Task: estimate the DD-r2SCAN + one-dimensional multiphonon theory with HSE06 coupling result for Sb on La's site in hexagonal La2O3 (space group P-3m1) (net spin 0 μB at charge +2 and 1 μB at charge +1, in a metastable form at charge +2) (remark: one charge is never the lowest (negative U); the host also self-traps holes; depends on where the coupling is taken; such values missed their lab check badly, and real capture can be far faster).
Answer: direct multiphonon hole capture cross-section at 300 K, charge state +1 1.6e-18 cm²

Q: What does DD-r2SCAN + one-dimensional multiphonon theory with HSE06 coupling give for Zr substituting for Ga complexed with a vacancy on the Ga sublattice in beta-Ga<sub>2</sub>O<sub>3</sub> (space group C2/m, monoclinic) (occupying the Ga(4 O, mean 1.84 Å) and Ga(6 O, mean 2.00 Å) sites, net magnetization 1 μB in charge state -1 and 0 μB in charge state -2, metastable configuration in charge states -1 and -2) (remark: one charge is never the lowest (negative U); such values missed their lab check badly, and real capture can be far faster)?
A: The direct nonradiative multiphonon electron capture cross section at T = 300 K, initial charge state -1 is 1.3e-20 cm².

Q: What does r2SCAN + one-dimensional multiphonon theory with HSE06 coupling give for Ir on Sn's site in rutile SnO2 (space group P42/mnm) (net spin 1 μB at charge +2 and 2 μB at charge +1) (remark: one charge would lose its carrier to a band; other routes probably dominate; such values missed their lab check badly, and real capture can be far faster)?
A: The direct nonradiative multiphonon electron capture cross section at T = 300 K, initial charge state +2 is 3.3e-22 cm².

Task: estimate the r2SCAN + one-dimensional multiphonon theory with HSE06 coupling result for O substituting for N complexed with a vacancy on the N sublattice in beta-Si<sub>3</sub>N<sub>4</sub> (N sites with 3 Si ligands, mean bond length 1.73 Å, and 3 Si ligands, mean bond length 1.74 Å, net spin moment 0 μB when the charge is 0 and 1 μB when it is -1, metastable geometry at charge 0) (remark: from an extrapolated curve; such values missed their lab check badly, and real capture can be far faster).
Answer: direct nonradiative multiphonon electron capture cross section at T = 300 K, initial charge state 0 1e-18 cm²

Q: What does HSE06 + one-dimensional multiphonon theory give for interstitial H in θ-Al2O3 (space group C2/m) (net spin 0 μB at charge +1 and 1 μB at charge 0) (remark: one charge is never the lowest (negative U); such values missed their lab check badly, and real capture can be far faster)?
A: The direct multiphonon hole capture cross-section at 300 K, charge state 0 is 3.6e-17 cm², the direct multiphonon hole capture cross-section at 150 K, charge state 0 is 3.9e-17 cm², the direct multiphonon hole capture cross-section at 450 K, charge state 0 is 4.4e-17 cm², the nonradiative hole capture coefficient at 300 K, direct multiphonon emission, for a centre initially in charge state 0 is 1.6e-10 cm³/s and the thermal activation energy of σ<sub>p</sub> near 300 K, hole capture by the defect in charge state 0 is 0.01 eV.

Q: What does HSE06 + one-dimensional multiphonon theory give for Ti substituting for Al in wurtzite AlN (spin state with total moment 1 μB for defect charge 0 and 2 μB for defect charge -1) (remark: such values missed their lab check badly, and real capture can be far faster)?
A: The direct nonradiative multiphonon electron capture cross section at T = 300 K, initial charge state 0 is 1.2e-16 cm², the direct nonradiative multiphonon electron capture cross section at T = 150 K, initial charge state 0 is 1.7e-16 cm², the direct nonradiative multiphonon electron capture cross section at T = 450 K, initial charge state 0 is 8.6e-17 cm², the C<sub>n</sub> (300 K, direct multiphonon capture, defect charge q = 0 before capture) is 2.5e-09 cm³/s and the E<sub>σ</sub> for electron capture near 300 K, initial charge state q = 0 is -0.02 eV.

Q: What does r2SCAN + one-dimensional multiphonon theory with HSE06 coupling give for Zn on a lattice site complexed with a F interstitial defect in c-Si (spin state with total moment 1 μB for defect charge 0 and 0 μB for defect charge -1) (remark: the carrier changes its orbital on the way; from an extrapolated curve; other routes probably dominate; such values missed their lab check badly, and real capture can be far faster)?
A: The direct nonradiative multiphonon electron capture cross section at T = 300 K, initial charge state 0 is 5.3e-18 cm².

Q: What does HSE06 + one-dimensional multiphonon theory give for Mg substituting for Ti in anatase TiO<sub>2</sub> (spin state with total moment 2 μB for defect charge +2 and 1 μB for defect charge +1) (remark: the same atoms are lower as another defect; the carrier changes its orbital on the way; from an extrapolated curve; other routes probably dominate; such values missed their lab check badly, and real capture can be far faster)?
A: The direct nonradiative multiphonon electron capture cross section at T = 300 K, initial charge state +2 is 9.8e-22 cm², the direct nonradiative multiphonon electron capture cross section at T = 150 K, initial charge state +2 is 2.5e-22 cm², the direct nonradiative multiphonon electron capture cross section at T = 450 K, initial charge state +2 is 4.7e-21 cm², the C<sub>n</sub> (300 K, direct multiphonon capture, defect charge q = +2 before capture) is 1.2e-14 cm³/s and the E<sub>σ</sub> for electron capture near 300 K, initial charge state q = +2 is 0.09 eV.

Task: estimate the DD-r2SCAN + one-dimensional multiphonon theory with HSE06 coupling result for a vacancy on the Ga sublattice complexed with a H interstitial defect in zinc-blende GaAs (space group F-43m, cubic) (spin state with total moment 1 μB for defect charge -1 and 0 μB for defect charge -2) (remark: from an extrapolated curve; other routes probably dominate; such values missed their lab check badly, and real capture can be far faster).
Answer: direct multiphonon hole capture cross-section at 300 K, charge state -2 4.4e-18 cm²

Q: What does DD-r2SCAN + one-dimensional multiphonon theory with HSE06 coupling give for Hf substituting for Si complexed with a Na interstitial defect in low quartz (SiO<sub>2</sub>) (spin state with total moment 0 μB for defect charge +1 and 1 μB for defect charge 0) (remark: one charge is never the lowest (negative U); from an extrapolated curve; near or past the s-wave limit, so it only shows fast capture; such values missed their lab check badly, and real capture can be far faster)?
A: The direct nonradiative multiphonon electron capture cross section at T = 300 K, initial charge state +1 is 8.2e-12 cm².

Task: estimate the HISS + one-dimensional multiphonon theory with HSE06 coupling result for a vacancy on the Si sublattice in zircon (ZrSiO<sub>4</sub>) (spin state with total moment 2 μB for defect charge 0 and 1 μB for defect charge -1) (remark: the same atoms are lower as another defect; from an extrapolated curve; other routes probably dominate; such values missed their lab check badly, and real capture can be far faster).
Answer: direct multiphonon hole capture cross-section at 300 K, charge state -1 3e-17 cm²

Q: What does r2SCAN + one-dimensional multiphonon theory with HSE06 coupling give for Ga on Zn's site next to W on In's site in InGaZnO4 (space group P2/m) (with its cations ordered, on the In site with 6 O neighbours at a mean 2.19 Å, net spin 1 μB at charge +3 and 2 μB at charge +2) (remark: the pair isn't bound at some charges; from an extrapolated curve; such values missed their lab check badly, and real capture can be far faster)?
A: The direct nonradiative multiphonon electron capture cross section at T = 300 K, initial charge state +3 is 1.9e-14 cm².